DFT results

r2SCAN gives a (112) slab of BaAuSn$_{3}$ in I4mm (outermost layer Au, subsurface BaSn$_{2}$ and, on the other side, outermost layer Sn, subsurface BaSn$_{2}$) a γ$_{avg}$ of 0.48 J m-2 and an average of the principal surface stresses (mean of both faces, tension positive) of 0.9 N/m. r2SCAN predicts that a (10$\bar{2}$) slab of In$_{6}$S$_{7}$ in P2$_{1}$/m (outermost layer In, subsurface 2 S, from the bulk band edges) has a valence band maximum below the vacuum level of 5.06 eV. r2SCAN predicts that a (221) slab of cubic Ag$_{2}$O in Pn$\bar{3}$m (outermost layer half a plane of Ag, subsurface O) has a work function Φ of 5.08 eV. HSE06 predicts that Sr$_\text{Ag}$ in BaAgSeF in P4/nmm (remark: further charges may be stable) has an ε(+/0) − E$_{v}$ of 2.24 eV and an E$_{c}$ − ε(+/0) of 0.02 eV. r²SCAN with HSE06 band edges gives P on Si's site in ZnGa2SiAs4 in I-42m (in the growth that favours it most) a ΔE$_{f}$(q = +1) with the Fermi energy at the VBM of 0.35 eV, a ΔE$_{f}$(q = 0) with the Fermi energy at the VBM of 1.57 eV, a ΔE$_{f}$(q = -1) with the Fermi energy at the VBM of 2.98 eV, a ΔE$_{f}$(q = -2) with the Fermi energy at the VBM of 5.07 eV and a ΔE$_{f}$(q = -3) with the Fermi energy at the VBM of 7.26 eV. r²SCAN with HSE06 band edges predicts that Mg$_\text{i}$ in HfO$_{2}$ in Pca2$_{1}$ (remark: further charges may be stable) has an ε(2+/+) − E$_{v}$ of 4.84 eV and an E$_{c}$ − ε(2+/+) of 1.24 eV. r2SCAN predicts that Ta4GaC3 in P63/mmc has an atomic volume of 12.7 Å^3/atom. r²SCAN with HSE06 band edges gives Ti on Ta's site in TbTaO4 in C2/c (in the growth that favours it most) (remark: further charges may be stable) an E$_{form}$ (E$_{F}$ at midgap) of -0.19 eV. r2SCAN predicts that a randomly mixed alloy of Zr$_{5}$Ge$_{1.5}$Ir$_{1.5}$ in P6$_{3}$/mcm has an atomic volume of 19.8 Å^3/atom. r²SCAN with HSE06 band edges gives Cd$_\text{i}$ in CdBeSe$_{2}$ in Pna2$_{1}$ a ZPL for capture of a valence-band hole (initial charge state +1) of 1.84 eV, a relaxation energy E$_{rel}$ (hole capture, initial charge +1) of 0.37 eV, an average vibrational quantum for hole capture by a center of charge +1 of 32 meV, a lower-bound estimate of the Huang–Rhys parameter S for hole trapping in charge state +1 of 11.7, a classical NMP hole-capture barrier (initial charge state +1) of 1.44 eV and an emission peak energy for radiative hole capture in charge state +1 of 1.46 eV. DD-RSH-CAM gives In$_\text{Li}$ in ferroelectric LiNbO$_{3}$ in R3c (remark: further charges may be stable) a ZPL for capture of a valence-band hole (initial charge state +1) of 4.89 eV, a relaxation energy E$_{rel}$ (hole capture, initial charge +1) of 0.77 eV, an average vibrational quantum for hole capture by a center of charge +1 of 96 meV, a lower-bound estimate of the Huang–Rhys parameter S for hole trapping in charge state +1 of 8.0, a classical NMP hole-capture barrier (initial charge state +1) of 5.51 eV and an emission peak energy for radiative hole capture in charge state +1 of 4.12 eV. r²SCAN+rVV10 predicts that a small hole polaron in InAl$_{2}$As$_{3}$ in Cc (remark: no self-trapped carrier was found) has a trapping energy E$_{trap}$ of 0.00 eV.